Calculated properties

With N12, we obtain for FeEu2H6 (Fm-3m) ((001) biaxial strain, ε = -1%) a total magnetic moment per atom of 1.56 Bohr magnetons per atom.
Calculations on Fe5W3 (P4/mmm) (under 4.5 GPa pressure) with PBEsol+SOC yield a total magnetic moment per atom of 1.16 Bohr magnetons per atom.
Calculations on CoPtSi (F-43m) (on the lattice of IrPtSi) with r2SCAN yield a total magnetic moment per atom of 0.13 Bohr magnetons per atom.
With r2SCAN, we obtain for In2Co6CN (Fm-3m) a total magnetic moment per atom of 0.69 Bohr magnetons per atom.
With WC, we obtain for InNi3 (Pm-3m) a total magnetic moment per atom of 0.18 Bohr magnetons per atom.
With r2SCAN, we obtain for NiMn3Co4B4 (Amm2) (remark: doubtful) a total magnetic moment per atom of 0.88 Bohr magnetons per atom.
Calculations on RhSc4Mg3 (P4/mmm) with HSE06 (remark: doubtful) yield a total magnetic moment per atom of 0.05 Bohr magnetons per atom.
With HSE06, we obtain for CrCoCu2O4 (C2/m) a total magnetic moment per atom of 0.00 Bohr magnetons per atom.
With r2SCAN, we obtain for FeSr2O3 (Immm) a total magnetic moment per atom of 0.67 Bohr magnetons per atom.
With HSE06, we obtain for Pt3Ni (Pm-3m) (lattice parameters set to TaPt3 values) a total magnetic moment per atom of 0.70 Bohr magnetons per atom.
With r2SCAN, we obtain for ScPtCo4 (F-43m) a total magnetic moment per atom of 1.15 Bohr magnetons per atom.
Measurements on Mn4N (Pm-3m) at ambient pressure find a saturation moment per atom of 0.24 μB (0 K, magnetization). Calculations on antiperovskite Mn4N (Pm-3m) (at 12 GPa) with mBEEF yield a total magnetic moment per atom of 2.70 Bohr magnetons per atom.
With r2SCAN+SOC, we obtain for L10 PdMn (+3% strain applied along the [001] axis) a total magnetic moment per atom of 0.00 Bohr magnetons per atom.
With HSE06, we obtain for MnCd3Te4 (P-43m) (remark: not the ground state) a total magnetic moment per atom of 0.62 Bohr magnetons per atom.
Calculations on CaCo2O6 (P-31m) (+1.5% uniaxial strain along [11-20]) with r2SCAN+rVV10 yield a total magnetic moment per atom of 0.44 Bohr magnetons per atom.
With LDA, we obtain for MgMn3SeSTe2 (Pm) (remark: not the ground state) a total magnetic moment per atom of 1.87 Bohr magnetons per atom.